Simulation summary

B2NP (11-20) surface (space group R3m, no. 160), 7.2 Å thin film by PW91 (remark: doubtful: it includes the strain energy of another functional's geometry) -> surface formation energy 0.56 J/m²
HfZrO4 (space group P21/m), (010) surface, 7.2 Å film by r2SCAN -> calculated energy band gap 4.05 eV
MnP-type iron(III) phosphide (space group Pnma, no. 62), neutral nitrogen interstitial, 32 atoms per supercell by PBEsol -> greatest distance moved by any host atom 0.524 angstrom
ordered W0.75Mo0.25Se2 (space group P-6m2, no. 187), iron dopant on a tungsten site (site 2 of 2), substituted fraction x = 1/9 by rev-vdW-DF2 -> lattice parameter a 3.300 angstrom, lattice constant c 26.06 angstrom, average distance from the impurity site to the 6 nearest atoms 2.454 angstrom, relative change in volume per atom -0.512 %
HfZrTi2S8 (space group P3m1, no. 156), neutral antisite zirconium on the titanium sublattice (site 2 of 2), 36-atom cell, μ_i = μ_i(pure element) by PBE (remark: doubtful: it includes the strain energy of another functional's geometry) -> ΔE_f -0.67 eV
ordered WS1.5Se0.5 (space group P3m1, no. 156), tellurium dopant on a sulfur site (site 3 of 3), substituted fraction x = 1/12 by PBE+D3(BJ) -> energy of substitution 1.47 eV
TaWMoN3 (space group R3, no. 146), +0.75% biaxial strain in the (0001) plane by PBEsol -> density of states N(E) averaged over approximately E_F ± 0.4 eV 0.496 states/eV per atom
FeB-type TiSi (space group Pnma), (001) surface, 12.4 Å film by PBEsol -> density of states N(E) averaged over approximately E_F ± 0.2 eV 0.782 states/eV per atom
Sn2GeSiO8 (space group Cmm2, no. 35), neutral tin vacancy (site 2 of 2), 24 atoms per supercell by PW91 -> total spin moment m_s of the cell 3.969 Bohr magnetons, largest on-site spin moment 0.380 Bohr magnetons
ordered Hf0.4Ti0.6N (space group C2/m, no. 12), carbon dopant on a nitrogen site (site 1 of 3), substituted fraction x = 1/15 by MACE-MPA-0 (machine-learned potential) -> energy of substitution 1.42 eV
MnP-type PdGe (space group Pnma) by optB86b-vdW -> density of states N(E) averaged over approximately E_F ± 0.4 eV 0.280 states/eV per atom
vanadium(III) nitride (11-20) surface (space group P63mc, no. 186), 4.5 Å thin film by PBE (remark: doubtful: it includes the strain energy of another functional's geometry) -> surface formation energy 1.34 J/m²